Within HSE06, MnPt4CoNi3 [Imm2] (remark: doubtful: it includes the strain energy of another functional's geometry) is found to have a mixing energy relative to MnPt4Ni4 and MnPt4Co4 in the I4/mmm structure of -18.55 meV atom⁻¹.